compound; space group; system; functional; remark; result
NbRuAu; #63; (100)-oriented surface, film 9.2 angstroms in thickness; HSE06; -; density of states within about 0.2 eV of the Fermi energy 0.512 states/eV per atom
Ta8Ni3Pt; P422; -; PET-OMat-S (machine-learned potential); -; enthalpy of formation -0.29 eV per atom
Mg3ZnAl3; #176; -; PBEsol; -; cell volume per atom 18.2 Å^3/atom
BeHg3S4; #121; -; N12; -; hole effective mass (harmonic mean over directions) 0.240 m₀
Ti4O5; #87; lead at the titanium position, 1 out of 16; WC; doubtful: it includes the strain energy of another functional's geometry; substitution energy E_sub 6.86 eV
ScTiP; #129; -; PBEsol; -; "C33 259.6 GPa; C44 86.75 GPa; Poisson's ratio (Voigt–Reuss–Hill average) 0.262; polycrystalline longitudinal elastic wave velocity v_l 7.325 km/s; polycrystalline transverse sound velocity 4.159 km/s; Debye temperature Θ_D from the average sound velocity 544.8 K"
Ag4Cu3Al; R3m; (11-20) surface, 5.6 Å film; PBEsol; -; work function 4.31 eV
Hf2Ni4ZnAl; P-3m1; -; PET-OMat-S (machine-learned potential); -; "C44 58.54 GPa; Poisson's ratio (Voigt–Reuss–Hill average) 0.325; polycrystalline longitudinal elastic wave velocity v_l 4.886 km/s; polycrystalline transverse sound velocity 2.490 km/s; Debye temperature Θ_D from the average sound velocity 341.9 K"
InAu2Bi; #6; neutral bismuth-site vacancy, simulation box of 24 atoms; HISS; -; density of states within about 0.4 eV of the Fermi energy 0.334 states/eV per atom
L21 TiMn2Al; -; -; PBEsol; -; "a 5.878 Å; density ρ 6.041 g/cm3; mean NN distance 2.545 Å; mean separation ⟨d⟩ between titanium and its 8 closest neighbors 2.545 Å"
Pb3S2I2; -; (110)-oriented slab, around 12 Å in thickness, indices relative to the ordered structure's axes, outermost Pb exchanged for Sr; HSE06; -; valence band maximum below the vacuum level 6.11 eV
NaTl2AlF6; Fm-3m; (110) surface, 11.7 Å film; vdW-DF3-opt2; -; electron affinity 2.99 eV